Crystal; Symmetry; Case; Functional; Remark; Result
single Ca atom on freestanding 1H-MoS2 monolayer with an S divacancy formed by removing the top and bottom S atoms of one column; -; -; rev-vdW-DF2 on r2SCAN+rVV10 geometries; the same calculation in r2SCAN+rVV10 missed its lab check; "E_b at the lowest-energy site, relative to the free atom (positive = bound) 3.39 eV; transition-state energy for penetration relative to the free atom 2.40 eV; most favourable site energy, adatom on the perfect sheet taken as zero -2.04 eV; ΔE_TS for passing through the sheet (ref. adatom on pristine sheet) 3.75 eV"
one Cr atom on suspended single-layer 1T-PtSe2 with a closest-spaced pair of V_Se, one per face; -; -; RPBE on r2SCAN+rVV10 geometries; "the same calculation in r2SCAN+rVV10 missed its lab check; a lower state that displaces an atom of the sheet isn't counted"; "E_b at the lowest-energy site, relative to the free atom (positive = bound) 2.85 eV; most favourable site energy, adatom on the perfect sheet taken as zero -1.72 eV"
copper; Fm-3m, no. 225; P-S complex formed by replacing two Cu atoms with one P and one S, 108-site supercell, pair separation 4.44 Å, lattice-site separation 4.37 Å, 2 common host neighbors; RPBE on rescaled r2SCAN geometries; the same calculation in r2SCAN missed its lab check on indium's pairs in Cu and Ag; binding energy of the complex (positive if association is favoured) -0.036 eV
aluminum; Fm-3m, no. 225; interstitial-substitutional H-S pair, with S replacing Al and displaced from the ideal lattice site,, 108-site cell, pair separation 2.65 Å, 2 common host neighbours, H with 4 and S with 3 Al neighbours; RPBE on rescaled r2SCAN geometries; "not checked against measurements; takes r2SCAN's k-mesh correction, which is too large for this functional; may include binding to the vacancy beside S"; binding energy of the complex (positive if association is favoured) 0.111 eV
nickel monosilicide; Pnma, no. 62; pair of Pt atoms, each substituting for Ni,, MnP structure, 96-atom host supercell, relaxed distance 3.41 Å, ideal site distance 3.34 Å, 2 common host neighbors; r2SCAN meta-GGA; not checked against measurements; binding energy of the complex (positive if association is favoured) -0.005 eV
one Pd atom on suspended single-layer 1H-WSe2 containing one W vacancy; -; -; RPBE on r2SCAN+rVV10 geometries; the same calculation in r2SCAN+rVV10 missed its lab check; "E_b at the lowest-energy site, relative to the free atom (positive = bound) 4.59 eV; transition-state energy for penetration relative to the free atom -4.55 eV; most favourable site energy, adatom on the perfect sheet taken as zero -3.43 eV; ΔE_TS for passing through the sheet (ref. adatom on pristine sheet) -3.39 eV"
Al atom adsorbed on divacancy-defective free-standing graphene; -; -; rev-vdW-DF2 on r2SCAN+rVV10 geometries; the same calculation in r2SCAN+rVV10 missed its lab check; "E_b at the lowest-energy site, relative to the free atom (positive = bound) 4.90 eV; transition-state energy for penetration relative to the free atom -1.83 eV; most favourable site energy, adatom on the perfect sheet taken as zero -3.76 eV; ΔE_TS for passing through the sheet (ref. adatom on pristine sheet) -0.68 eV"
Pb adatom on suspended graphene with a double vacancy in which 4 of the edge carbons are substituted by N; -; -; rev-vdW-DF2 on r2SCAN+rVV10 geometries; the same calculation in r2SCAN+rVV10 missed its lab check; "E_b at the lowest-energy site, relative to the free atom (positive = bound) 4.65 eV; transition-state energy for penetration relative to the free atom 0.07 eV; most favourable site energy, adatom on the perfect sheet taken as zero -4.18 eV; ΔE_TS for passing through the sheet (ref. adatom on pristine sheet) 0.54 eV"
one Bi atom on free-standing pristine monolayer 1H-WSe2; -; -; r2SCAN+rVV10; this method missed its lab check; "E_b at the lowest-energy site, relative to the free atom (positive = bound) 0.29 eV; transition-state energy for penetration relative to the free atom 6.44 eV; energy relative to bulk Bi at its deepest site 2.26 eV; energy of the penetration transition state referenced to bulk Bi 8.99 eV"
one Co atom on free-standing monolayer h-BN with a divacancy; -; -; r2SCAN+rVV10; this method missed its lab check; "E_b at the lowest-energy site, relative to the free atom (positive = bound) 7.65 eV; transition-state energy for penetration relative to the free atom -7.49 eV; energy relative to bulk Co at its deepest site -2.75 eV; energy of the penetration transition state referenced to bulk Co -2.59 eV; most favourable site energy, adatom on the perfect sheet taken as zero -6.89 eV; ΔE_TS for passing through the sheet (ref. adatom on pristine sheet) -6.73 eV"
one V atom on a perfect hexagonal SiO2 bilayer sheet without a substrate; -; -; rev-vdW-DF2 on r2SCAN+rVV10 geometries; the same calculation in r2SCAN+rVV10 missed its lab check; "E_b at the lowest-energy site, relative to the free atom (positive = bound) 0.38 eV; transition-state energy for penetration relative to the free atom 0.05 eV"
one Y atom on a free-standing graphene membrane with an O-substituted one-ring nanopore (6 C atoms missing, 6 rim atoms replaced by O); -; -; RPBE on r2SCAN+rVV10 geometries; the same calculation in r2SCAN+rVV10 missed its lab check; "E_b at the lowest-energy site, relative to the free atom (positive = bound) 1.61 eV; most favourable site energy, adatom on the perfect sheet taken as zero -0.66 eV"